First-principles data

| Crystal | Symmetry | System | Functional | Remark | Result |
|---|---|---|---|---|---|
| amorphous ternary oxide containing indium and gallium in a mole ratio of 1 to 5 | - | Ga atom (with a share of the trapped electrons; neighbours O at 1.91, 1.99 and 2.03 Å; H at 1.72 Å; nearest metal In at 2.75 Å; 1.72 Å from the defect) at an O vacancy holding one H (charge -1; as H on metal; the missing O was bonded to 1 In and 2 Ga; nearest metals In at 1.9 Å, Ga at 2.0 Å, Ga at 2.8 Å, Ga at 3.5 Å and Ga at 3.6 Å) | r2SCAN | such values missed their lab check; a learned potential made the glass; it may ionize in a larger cell; metals trap two of the electrons, and in HSE06 such forms are almost never as stable as charge +1 | C_Q(⁷¹Ga) 15.0 MHz; asymmetry parameter of the nuclear quadrupole interaction 0.64 |
| MgO(100) (clean surface) | - | Hf atom (bonded to 4 N, and to O of the surface) of intact adsorbed Hf(NEtMe)4, adsorbate coverage of 0.71 per nm² | PBEsol ΔSCF on r2SCAN+rVV10 geometries | not checked against measurements; less sure for a transition metal in a compound | ΔBE(Hf 4f7/2) vs. Hf bonded to 4 N in Hf(NEtMe)4(g) -0.05 eV |
| reaction Ni(dmap)2* → Ni(CH3N(CH3)CH2C(CH3)O)(dmap)* + H* on Ni(111) | - | dmap: 1-dimethylamino-2-propoxide | harmonic transition-state theory on r2SCAN+rVV10//rev-vdW-DF2 | the same calculation in rev-vdW-DF2 missed its lab check on barriers | decadic logarithm of the forward rate coefficient in s⁻¹ at 200 °C 4.7; decadic logarithm of the forward rate coefficient in s⁻¹ at 300 °C 6.4; decadic logarithm of the forward rate coefficient in s⁻¹ at 400 °C 7.7; 300 °C reverse rate constant per site at unit coverages, log10(k/s⁻¹) 3.2; log10 of the reactive uptake coefficient per gas-surface collision at T = 300 °C 0.0 |
| NbSi2 | P6_222, hexagonal | point defect K(Nb), chemical potentials bounded by the elemental phases or spontaneous vacancy formation, competing compounds not considered | PBEsol on r2SCAN geometries | not checked against measurements | dissolution energy of K from bulk K (Nb-rich) 6.93 eV; dissolution energy of K from bulk K (Si-rich) 4.95 eV |